scalar-relativistic Hartree-Fock gives an isolated pair of neutral N and Co atoms (lowest electronic state found, relative to the separate atoms) (remark: not checked against measurements) an energy relative to the separated atoms at R = 0.9 Å of 36.03 eV, an energy relative to the separated atoms at R = 1 Å of 22.80 eV, an energy relative to the separated atoms at R = 1.1 Å of 14.87 eV, an energy relative to the separated atoms at R = 1.2 Å of 9.651 eV, an energy relative to the separated atoms at R = 1.3 Å of 6.750 eV and an energy relative to the separated atoms at R = 1.4 Å of 4.723 eV.

scalar-relativistic Hartree-Fock gives a free pair of neutral cobalt and rubidium atoms (lowest electronic state found, relative to the separated-atom limit) (remark: not checked against measurements) an energy relative to the separated atoms at R = 2 Å of 4.877 eV, an energy relative to the separated atoms at R = 2.2 Å of 3.623 eV and an energy relative to the separated atoms at R = 2.4 Å of 2.649 eV.

scalar-relativistic PBE0 gives an isolated pair of neutral Ti and Ag atoms (lowest electronic state found, relative to the separate atoms) (remark: not checked against measurements) an energy relative to the separated atoms at R = 0.25 Å of 10594.7 eV, an energy relative to the separated atoms at R = 0.3 Å of 6942.5 eV, an energy relative to the separated atoms at R = 0.35 Å of 4662.3 eV, an energy relative to the separated atoms at R = 0.4 Å of 3262.1 eV, an energy relative to the separated atoms at R = 0.45 Å of 2351.8 eV and an energy relative to the separated atoms at R = 0.5 Å of 1740.8 eV.

scalar-relativistic ωB97M-V predicts that a free pair of neutral beryllium and xenon atoms (lowest electronic state found, relative to the separated-atom limit) (remark: not checked against measurements) has an energy relative to the separated atoms at R = 1.5 Å of 10.95 eV, an energy relative to the separated atoms at R = 1.6 Å of 7.951 eV, an energy relative to the separated atoms at R = 1.8 Å of 4.429 eV, an energy relative to the separated atoms at R = 2 Å of 2.657 eV, an energy relative to the separated atoms at R = 2.2 Å of 1.668 eV and an energy relative to the separated atoms at R = 2.4 Å of 1.058 eV.

scalar-relativistic LDA predicts that an isolated pair of neutral Li and S atoms (lowest electronic state found, relative to the separate atoms) (remark: not checked against measurements) has an energy relative to the separated atoms at R = 1.2 Å of 6.117 eV, an energy relative to the separated atoms at R = 1.3 Å of 3.042 eV, an energy relative to the separated atoms at R = 1.4 Å of 0.854 eV, an energy relative to the separated atoms at R = 1.5 Å of -0.659 eV and an energy relative to the separated atoms at R = 1.6 Å of -1.672 eV.

scalar-relativistic r²SCAN predicts that a free pair of neutral chlorine and niobium atoms (lowest electronic state found, relative to the separated-atom limit) (remark: not checked against measurements) has an energy relative to the separated atoms at R = 1.2 Å of 49.56 eV, an energy relative to the separated atoms at R = 1.3 Å of 31.09 eV, an energy relative to the separated atoms at R = 1.4 Å of 18.95 eV, an energy relative to the separated atoms at R = 1.5 Å of 10.86 eV, an energy relative to the separated atoms at R = 1.6 Å of 5.440 eV and an energy relative to the separated atoms at R = 1.8 Å of -0.895 eV.

scalar-relativistic ωB97M-V predicts that a free pair of neutral helium and scandium atoms (lowest electronic state found, relative to the separated-atom limit) (remark: not checked against measurements) has an energy relative to the separated atoms at R = 1.2 Å of 7.117 eV, an energy relative to the separated atoms at R = 1.3 Å of 4.735 eV, an energy relative to the separated atoms at R = 1.4 Å of 3.175 eV, an energy relative to the separated atoms at R = 1.5 Å of 2.170 eV, an energy relative to the separated atoms at R = 1.6 Å of 1.532 eV and an energy relative to the separated atoms at R = 1.8 Å of 0.872 eV.

scalar-relativistic MP2 predicts that an isolated pair of neutral C and Ga atoms (lowest electronic state found, relative to the separate atoms) (remark: not checked against measurements) has an energy relative to the separated atoms at R = 0.9 Å of 45.96 eV, an energy relative to the separated atoms at R = 1 Å of 28.81 eV, an energy relative to the separated atoms at R = 1.1 Å of 17.42 eV, an energy relative to the separated atoms at R = 1.2 Å of 9.786 eV, an energy relative to the separated atoms at R = 1.3 Å of 4.859 eV and an energy relative to the separated atoms at R = 1.4 Å of 2.408 eV.

scalar-relativistic CCSD(T) predicts that a free pair of neutral neon and vanadium atoms (lowest electronic state found, relative to the separated-atom limit) (remark: not checked against measurements) has an energy relative to the separated atoms at R = 0.125 Å of 11305.6 eV, an energy relative to the separated atoms at R = 0.15 Å of 8221.5 eV, an energy relative to the separated atoms at R = 0.2 Å of 4707.8 eV, an energy relative to the separated atoms at R = 0.25 Å of 2931.9 eV, an energy relative to the separated atoms at R = 0.3 Å of 1963.2 eV and an energy relative to the separated atoms at R = 0.35 Å of 1389.6 eV.

scalar-relativistic LDA predicts that an isolated pair of neutral Mn atoms (lowest electronic state found, relative to the separate atoms) (remark: not checked against measurements) has an energy relative to the separated atoms at R = 0.2 Å of 11433.2 eV, an energy relative to the separated atoms at R = 0.25 Å of 6935.7 eV, an energy relative to the separated atoms at R = 0.3 Å of 4434.4 eV, an energy relative to the separated atoms at R = 0.35 Å of 2989.2 eV, an energy relative to the separated atoms at R = 0.4 Å of 2110.9 eV and an energy relative to the separated atoms at R = 0.45 Å of 1527.5 eV.

scalar-relativistic LDA predicts that a free pair of neutral iodine and cesium atoms (lowest electronic state found, relative to the separated-atom limit) (remark: not checked against measurements) has an energy relative to the separated atoms at R = 0.35 Å of 10312.8 eV, an energy relative to the separated atoms at R = 0.4 Å of 7189.5 eV, an energy relative to the separated atoms at R = 0.45 Å of 5151.0 eV, an energy relative to the separated atoms at R = 0.5 Å of 3781.8 eV, an energy relative to the separated atoms at R = 0.6 Å of 2086.9 eV and an energy relative to the separated atoms at R = 0.7 Å of 1259.1 eV.

scalar-relativistic ωB97M-V gives a free pair of neutral iron and iodine atoms (lowest electronic state found, relative to the separated-atom limit) (remark: not checked against measurements) an energy relative to the separated atoms at R = 1.3 Å of 44.56 eV, an energy relative to the separated atoms at R = 1.4 Å of 28.36 eV, an energy relative to the separated atoms at R = 1.5 Å of 17.71 eV, an energy relative to the separated atoms at R = 1.6 Å of 10.63 eV, an energy relative to the separated atoms at R = 1.8 Å of 2.707 eV and an energy relative to the separated atoms at R = 2 Å of -0.765 eV.